DFT results

Crystal; Symmetry; Theory; Result
RuIr2Zn; P4/mmm; r2SCAN; "quadrupole coupling size (Zn) 7.61 MHz; highest NQR line (Zn) 2.28 MHz"
orthorhombic bismuth chromite; -; r2SCAN+U; "quadrupole coupling size (Cr) 0.845 MHz; highest NQR line (Cr) 0.433 MHz"
Sc14HfZr; Amm2; r2SCAN; "quadrupole coupling size (Zr) 20.6 MHz; highest NQR line (Zr) 5.76 MHz"
Na3Sc3UTe8; R-3m; r2SCAN+rVV10; "quadrupole coupling size (Sc) 2.78 MHz; highest NQR line (Sc) 0.594 MHz"
orthorhombic La5In2Ge; Pbam; r2SCAN; "quadrupole coupling size (Ge) 27.7 MHz; highest NQR line (Ge) 4.48 MHz"
monoclinic ZnScInTe3; P21/m; r2SCAN+rVV10; "quadrupole coupling size (Sc) 4.85 MHz; highest NQR line (Sc) 1.00 MHz; field gradient Vzz (In) 4.39 ×10²¹ V/m²; field gradient's asymmetry (In) 0.14; quadrupole coupling size (In) 82.0 MHz; highest NQR line (In) 13.6 MHz"
monoclinic C8H7IO; Cc; r2SCAN+rVV10; "quadrupole coupling size (I) 1840 MHz; highest NQR line (I) 550 MHz"
orthorhombic Sr2BiGaTe5; Cmc21; r2SCAN+rVV10; "quadrupole coupling size (Ga) 13.5 MHz; highest NQR line (Ga) 6.91 MHz"
tetragonal La2NTeF; I-4m2; r2SCAN; "quadrupole coupling size (N) 0.121 MHz; highest NQR line (N) 0.091 MHz; field gradient Vzz (Te) -0.038 ×10²¹ V/m²; field gradient's asymmetry (Te) 0.00; field gradient Vzz (F) 1.37 ×10²¹ V/m²; field gradient's asymmetry (F) 0.00"
tetragonal LaPdAuGa2; P4/nmm; r2SCAN; "quadrupole coupling size (Pd) 87.2 MHz; highest NQR line (Pd) 26.2 MHz"
CsNpBS4; P21/m; r2SCAN; "quadrupole coupling size (B) 0.197 MHz; highest NQR line (B) 0.108 MHz"
monoclinic K2Cr2GeSe6; C2/m; r2SCAN+rVV10; "quadrupole coupling size (Cr) 1.39 MHz; highest NQR line (Cr) 0.796 MHz; field gradient Vzz (Ge) -1.58 ×10²¹ V/m²; field gradient's asymmetry (Ge) 0.12; quadrupole coupling size (Ge) 7.49 MHz; highest NQR line (Ge) 1.25 MHz"
CuScSnSe3; Pnma; r2SCAN; "quadrupole coupling size (Sc) 3.14 MHz; highest NQR line (Sc) 0.614 MHz; field gradient Vzz (Sn) 12.3 ×10²¹ V/m²; field gradient's asymmetry (Sn) 0.90"
rhombohedral Ba2LuBiO6; R-3; r2SCAN; "quadrupole coupling size (Lu) 133 MHz; highest NQR line (Lu) 28.5 MHz; field gradient Vzz (Bi) 0.67 ×10²¹ V/m²; field gradient's asymmetry (Bi) 0.00; quadrupole coupling size (Bi) 6.81 MHz; highest NQR line (Bi) 1.14 MHz"
orthorhombic TiTaN; Pnma; r2SCAN; "quadrupole coupling size (Ta) 929 MHz; highest NQR line (Ta) 197 MHz; field gradient Vzz (N) 1.08 ×10²¹ V/m²; field gradient's asymmetry (N) 0.99; quadrupole coupling size (N) 0.533 MHz; highest NQR line (N) 0.532 MHz"
Ba2Zn7In; P-4m2; r2SCAN; "quadrupole coupling size (In) 134 MHz; highest NQR line (In) 22.3 MHz"
monoclinic Zn2Ga8Al; C2/m; r2SCAN; "quadrupole coupling size (Al) 1.94 MHz; highest NQR line (Al) 0.549 MHz"
tetragonal SrRuSb2; P4/nmm; r2SCAN+rVV10; "quadrupole coupling size (Ru) 30.6 MHz; highest NQR line (Ru) 9.18 MHz"
monoclinic Ba2Zn6GaAl; C2/m; r2SCAN; "quadrupole coupling size (Ga) 15.7 MHz; highest NQR line (Ga) 8.24 MHz; field gradient Vzz (Al) 0.87 ×10²¹ V/m²; field gradient's asymmetry (Al) 0.43; quadrupole coupling size (Al) 3.09 MHz; highest NQR line (Al) 0.897 MHz"
rhombohedral Ba2PdPuO6; R-3; r2SCAN+U; "quadrupole coupling size (O) 6.51 MHz; highest NQR line (O) 1.95 MHz"
PtGeBi; P213; r2SCAN; "quadrupole coupling size (Bi) 45.6 MHz; highest NQR line (Bi) 7.60 MHz"
orthorhombic C18H12ClCu2N4O2; Ama2; r2SCAN+rVV10; "quadrupole coupling size (Cl) 9.86 MHz; highest NQR line (Cl) 4.95 MHz"
TaNb4Ni4P4; I4/m; r2SCAN; "quadrupole coupling size (Nb) 30.5 MHz; highest NQR line (Nb) 5.03 MHz; field gradient Vzz (Ni) -2.59 ×10²¹ V/m²; field gradient's asymmetry (Ni) 0.45; quadrupole coupling size (Ni) 10.1 MHz; highest NQR line (Ni) 5.24 MHz"
tetragonal SrIF (strontium fluoride iodide); P4/nmm; r2SCAN+rVV10; "quadrupole coupling size (I) 78.1 MHz; highest NQR line (I) 23.4 MHz; field gradient Vzz (F) -0.42 ×10²¹ V/m²; field gradient's asymmetry (F) 0.00"